compound, space group, case, theory, energy of substitution [eV]
ZrTi₂V₂N₅, No. 166, "substitutional C on the N site (C_{N}) (next to 6 V), 1 of 20 replaced", GGA-PBEsol, 1.17